Computed values

When InGaZnO4 (R3m) with Sb on 6.25% of the Zn sites (7.7×10²⁰ cm⁻³) (crystal with Ga and Zn in separate layers, periodic array of neutral dopants, at the undoped r2SCAN lattice, site symmetry m, no spin-orbit coupling) is calculated with TASK on r2SCAN geometries (remark: not checked against measurements), the dopant scattering potential for electrons (rms matrix element times cell volume, between states 0.60 Å⁻¹ apart and 1.09 eV from the band edge) is 140 eV Å³.

When the gas-phase reaction SiCl3(CH2CH2CH3) + Si(OH)3(Si(OH)3) → Si(OH)3(SiCl2(CH2CH2CH3)) + SiCl(OH)3 (second reactant: a molecular model of an oxygen vacancy, which is an Si-Si bond; surface modeled: silica) is calculated with PBE0-D3(BJ)//ωB97X-D3(BJ) (remark: not checked against measurements), the reaction enthalpy at 298 K is -17.8 kJ/mol.

We ran rev-vdW-DF2 on one Ge atom filling a single Al vacancy in the top atomic layer of the Al-terminated (100) facet of NiAl and found that its height of Ge above the clean surface's top atoms is 0.32 Å, its displacement of Ge from the lattice site is 0.32 Å, its distance from Ge to the nearest Ni is 2.63 Å, its distance from Ge to the nearest Al is 2.90 Å, its Bader charge of Ge is -0.24 e and its largest displacement of a host atom is 0.03 Å.

When W on In's site in In3AlAs4 (space group P-43m) (an ordered alloy) is calculated with HSE06 (remark: a further charge may be stable), the highest stable charge is 1 e and the lowest stable charge is 0.00 e.

When an O atom (bonded to 1 In, 1 Ga and 2 Zn; 2.94 Å from the defect) at an O vacancy (charge 0; the missing O was bonded to 2 In, 1 Ga and 1 Zn; nearest metals Zn at 1.5 Å, In at 1.9 Å, Ga at 2.5 Å, In at 2.6 Å and Zn at 3.1 Å) in amorphous In-Ga-Zn oxide (In:Ga:Zn = 2:1:2) is calculated with HSE06 on r2SCAN geometries (remark: such values missed their lab check; a learned potential made the glass), the quadrupole coupling C_Q of ¹⁷O is -1.57 MHz.

We ran HSE06 on r2SCAN geometries on a Zn atom (bonded to 4 O; 3.40 Å from the defect) at interstitial H (charge -1; as a hydroxyl; nearest metals Zn at 2.4 Å, In at 2.5 Å, In at 2.5 Å, In at 2.6 Å and Ga at 2.9 Å) in low-density amorphous InGaZnO4 (5.53 g/cm³) (remark: such values missed their lab check; a learned potential made the glass; it may ionize in a larger cell; metals trap two of the electrons, and in HSE06 such forms are almost never as stable as charge +1) and found that its quadrupole coupling C_Q of ⁶⁷Zn is 23.7 MHz.

When one Ag atom on free-standing monolayer 1T-SnS2 with two S vacancies, one in each face and as close as they can be is calculated with HSE06+rVV10 on r2SCAN+rVV10 geometries (remark: not checked against measurements), the barrier to pass through the sheet from where it lands is 0.59 eV and the barrier to pass through the sheet from its deepest site is 0.63 eV.

We ran B2GP-PLYP-D3(BJ)//ωB97X-D3(BJ) on the gas-phase dissociative ionization e⁻ + TaCl4 → TaCl3 + Cl⁺ + 2 e⁻ (remark: not checked against measurements; a ground state's spin is unsure) and found that its thermochemical threshold energy at 0 K is 17.28 eV.

When an isolated neutral Al–Zn atom pair (lowest electronic state found, spin-unrestricted) is calculated with scalar-relativistic r2SCAN (remark: spin-contaminated, so the true ground state's may differ), the net number of unpaired spins (0.7 Å apart) is 1.

When a surface Cu atom (bonded to 9 Cu, and to Cl of the adsorbate; 0.1 Å above the adsorbate-free surface's top heavy atom) beside intact adsorbed AsCl3 on bare Cu(111) (coverage 1.14 per nm²) is calculated with PBEsol ΔSCF on r2SCAN+rVV10 geometries (remark: its lab check passed, but had no case like this; at best metastable, as a reacted form is lower), the core-level Cu 2p3/2 binding energy (from the Fermi level, calibrated to one measured line) is 932.61 eV and the core-level Cu 2p3/2 binding-energy shift (relative to the substrate's own line) is -0.20 eV.

We ran r2SCAN on r2SCAN+rVV10 geometries on a surface N atom (bonded to 2 Si, and to Zr of the adsorbate; 0.3 Å below the adsorbate-free surface's top heavy atom; one of 3 alike) beside intact adsorbed ZrCl4 on clean β-Si3N4(0001) slab (coverage 0.67 per nm²) (remark: the surface is metastable, as it has a lower form) and found that its Bader charge of N (ground state) is -2.12 e and its Bader charge of N (with the core hole, counting its charge) is -1.64 e.

When the aqueous cleavage of the Ti-N bond of Ti(NH2)3-NHTi(NH2)3 (a cluster model of a nitrogen-rich nitride of Ti) by HCl (3 further explicit waters, etchant at 1 mol/L, its parts already together, direct path with no adduct) is calculated with ωB97M-V/C-PCM//B3LYP-D4 (remark: this method missed its lab check; the metal has fewer neighbors than in many solids, so may react far more easily than its film; the metal may hold too few waters; ωB97M-V's barriers on metals are below measured ones; forms with a further bridge, which can be much lower, were left out), the Gibbs energy barrier at 25 °C (largest rise from the reactants or any minimum reached first) is 61.4 kJ/mol and the log10 of the Eyring rate per bond in s⁻¹ (25 °C, 1 mol/L of preassociated etchant) is 2.0.

We ran r2SCAN+rVV10 on a C atom (bonded to H, C and N; one of 2 alike) of intact adsorbed 1,3-dimethylimidazol-2-ylidene on non-crystalline Al2O3 carrying 7.2 OH per nm² of surface (coverage 0.90 per nm²) (remark: one small patch, and a learned potential made the glass; the surface is metastable, as it has a lower form) and found that its bond length C-H is 1.08 Å, its bond length C-C is 1.35 Å, its bond length C-N is 1.37 Å and its height above the adsorbate-free surface's top heavy atom is 2.5 Å.

When an In atom (bonded to 5 O at 2.06 to 2.31 Å) in glassy In2O3 (defect-free, quenched sample 4) is calculated with r2SCAN (remark: such values missed their lab check, which had only other elements; a learned potential made the glass), the quadrupole coupling C_Q of ¹¹⁵In is -176 MHz and the field-gradient asymmetry η is 0.83.

We ran rev-vdW-DF2 on an ordered monolayer of the phosphonic acid C2H7O3P (R-PO(OH)2 → RPO3H* + H*, R = ethyl, H* on a surface anion) on clean (101) facet of anatase-phase TiO2 (5.17 molecules per nm², 2 per cell) (remark: not checked against measurements; protons moved, so the layer isn't quite the equation's product) and found that its reaction energy per molecule (from the uncoated surface and the gas, negative if favourable) is -1.96 eV and its reaction energy per area (from the uncoated surface and the gas, negative if favourable) is -10.2 eV/nm².

We ran HSE06 ΔSCF on r2SCAN geometries on an O atom (neighbours Ga at 1.88 Å (which has 4 O), Zn at 1.93 Å (4 O), Ga at 1.96 Å (5 O)) in Ga-Zn-O in the amorphous phase (Ga:Zn at. ratio 1:1) (defect-free, quenched sample 1) (remark: not checked against measurements; a learned potential made the glass) and found that its core-level O 1s binding-energy shift (relative to its element's mean in the defect-free film) is -0.16 eV.

When NbOI2-structured monolayer NbOBr2 (at -2% strain along the metal-oxygen chain axis with the other axis held, relaxed from a polar start) is calculated with r2SCAN (remark: not checked against measurements; it has no polar well), the computed band gap is 1.00 eV.

We ran LAK on CsCl-type OsZr (r2SCAN structure) and found that its product ρλ of resistivity and mean free path (constant mean free path) is 22.5 ×10⁻¹⁶ Ω m².

When a Zn atom (with a share of the trapped electrons; neighbours O at 1.98, 2.00 and 2.12 Å; nearest metal Zn at 2.74 Å; 4.29 Å from the defect) at interstitial H (charge -1; as a hydroxyl; nearest metals Zn at 2.4 Å, Zn at 2.4 Å, Zn at 2.5 Å, Ga at 2.8 Å and In at 3.0 Å) in a-In–Ga–Zn–O with cation ratio In:Ga:Zn = 1:1:2 is calculated with LAK on r2SCAN geometries (remark: such values missed their lab check; a learned potential made the glass; it may ionize in a larger cell; metals trap two of the electrons, and in HSE06 such forms are almost never as stable as charge +1), the quadrupole coupling C_Q of ⁶⁷Zn is 12.4 MHz and the field-gradient asymmetry η is 0.55.

We ran r2SCAN+rVV10//rev-vdW-DF2 on the decomposition of adsorbed cyclo[CH2CH2CHCHCH] to adsorbed cyclopentadiene and adsorbed H on Mo(110) (remark: not checked against measurements) and found that its reaction energy (each species adsorbed separately) is -0.70 eV.

We ran r2SCAN on interstitially incorporated Mg in amorphous Al2O3 (charge +2, mean over cells) (remark: a learned potential made the glass) and found that its Bader charge of Mg (at the start of migration) is 1.76 e, its net spin moment (at the start of migration) is 0 μB, its distance from Mg to its nearest atom (at the start of migration) is 1.98 Å and its strain energy of the glass (at the start of migration) is 2.90 eV.

We ran r2SCAN+rVV10 on CH3F-adsorbed hydroxylated m-ZrO2 (-111) surface, 4.5 bridging OH groups/nm² (coverage 0.75 per nm², intact) (remark: not checked against measurements) and found that its adsorption energy (negative if bound) is -0.64 eV.

We ran r2SCAN+rVV10 on a C atom (in C10H9Ru; bonded to 2 C and Ru, and to 3 Ru of the surface) of the adsorbed product of the step RuCp2 → C10H9Ru* + H* (RuCp2 dissociates at a C-H bond of a ring) on Ru(0001) (clean surface) (coverage 0.99 per nm²) (remark: the product may have lower forms) and found that its bond length C-C is 1.50 Å, its bond length C-Ru is 2.16 Å, its shortest bond length C-Ru (to the surface) is 2.07 Å, its longest bond length C-Ru (to the surface) is 2.38 Å and its height above the adsorbate-free surface's top heavy atom is 1.7 Å.

When one H2 molecule on free-standing monolayer 1H-WSe2 with two Se vacancies, one in each face and as close as they can be (at the transition state for passing through) is calculated with r2SCAN+rVV10 (remark: the gas bonds to the opening on its way, and may stay there; the molecule splits and forms again on the way; the molecule can also react with the sheet), the harmonic wavenumber of the guest with the sheet held still (highest mode) is 3500 cm-1, the harmonic wavenumber of the guest with the sheet held still (2nd highest mode) is 1096 cm-1, the harmonic wavenumber of the guest with the sheet held still (3rd highest mode) is 641 cm-1, the harmonic wavenumber of the guest with the sheet held still (4th highest mode) is 532 cm-1, the harmonic wavenumber of the guest with the sheet held still (5th highest mode) is 436 cm-1 and the imaginary wavenumber along the path with the sheet held still is 684 cm-1.

When the gas-phase reaction GeH3I → GeH2I + H is calculated with a collision-limit estimate on CCSD(T)//PBE0-D3(BJ) (remark: not checked against measurements), the log10 of an upper bound on the high-pressure rate constant in s⁻¹ (200 °C) is -20.7, the log10 of an upper bound on the high-pressure rate constant in s⁻¹ (300 °C) is -14.1 and the log10 of an upper bound on the high-pressure rate constant in s⁻¹ (400 °C) is -9.4.

When the antipolar Pbca phase of HfO2 with Mn substituted on 3.12% of the cation sites and 1.56% of the O sites vacant for charge compensation (stress-free, one quasi-random Hf31MnO63 cell) is calculated with r2SCAN+rVV10, the effective coordination number of Mn is 5.9, the mean bond length of Mn is 2.182 Å, the effective coordination number of Hf is 6.8, the mean bond length of Hf is 2.130 Å, the effective coordination number of O is 3.4 and the mean bond length of O is 2.130 Å.

When an isolated neutral H–Pd atom pair (lowest electronic state found, relative to the separate atoms) is calculated with scalar-relativistic r2SCAN (remark: not checked against measurements), the interaction energy (0.6 Å apart) is 55.52 eV, the interaction energy (0.7 Å apart) is 29.90 eV, the interaction energy (0.8 Å apart) is 15.90 eV, the interaction energy (0.9 Å apart) is 7.882 eV, the interaction energy (1 Å apart) is 3.157 eV and the interaction energy (1.1 Å apart) is 0.361 eV.

When an O atom (bonded to 3 Hf at 2.00 to 2.10 Å; 3.4 Å into the amorphous HfO2 from the electrode's outer plane) in a stack of pair of Pt(111) electrodes separated by amorphous HfO2 is calculated with r2SCAN ΔSCF (remark: atoms' shifts narrowly missed their lab check; one small model of the interface; the stack has a lower, rebuilt form; the oxide's binding energies are probably too high), the core-level O 1s binding energy (from the Fermi level, calibrated to one measured line) is 529.39 eV.

We ran r2SCAN on a free-standing 0.45 nm diameter [010] nanowire of Ru2Si (space group Pnma) (5 atoms per repeat, as Ru3Si2) (remark: magnetic here, unlike the bulk, perhaps spuriously; a lower magnetic state may have been missed) and found that its largest atomic magnetic moment is 1.21 μB, its lowest atomic magnetic moment (negative if opposed to the largest) is -0.07 μB and its net sum of the atomic magnetic moments (per 5-atom cell) is 1.45 μB.

When CsCl-type RhLu (r2SCAN structure) is calculated with r2SCAN + spin-orbit coupling, the ballistic conductance per area (across the (001) plane) is 0.422 ×10¹⁵ S/m², the ballistic conductance per area (across the (110) plane) is 0.447 ×10¹⁵ S/m² and the ballistic conductance per area (across the (111) plane) is 0.454 ×10¹⁵ S/m².

When an In atom (with a share of the trapped electrons; neighbours O at 2.11, 2.20, 2.24 and 2.31 Å; nearest metal In at 2.71 Å; 4.65 Å from the defect) at an O vacancy holding one H (charge -1; as H on metal; the missing O was bonded to 2 In and 2 Ga; nearest metals Ga at 2.0 Å, In at 2.2 Å, In at 2.4 Å, Ga at 2.5 Å and Ga at 3.3 Å) in amorphous In-Ga oxide (In:Ga = 3:1) is calculated with HSE06 ΔSCF on r2SCAN geometries (remark: not checked against measurements; a learned potential made the glass; it may ionize in a larger cell; metals trap two of the electrons, and in HSE06 such forms are almost never as stable as charge +1; includes a lasting rearrangement of the glass; without the cell's charged background, about 0.2 eV higher per unit of positive charge), the core-level In 3d binding-energy shift (relative to its element's mean in the defect-free film) is -0.89 eV.

When oxygen vacancy in amorphous indium–gallium–zinc oxide (In:Ga:Zn atomic ratio 3:1:1) (168-atom sample no. 1) is calculated with r2SCAN (remark: a learned potential made the glass; not checked against measurements), the mean energy over all O sites, relative to the most stable form found (charge +2, each only locally relaxed) is 1.45 eV and the standard deviation of the energy over all O sites (charge +2, each only locally relaxed) is 0.76 eV.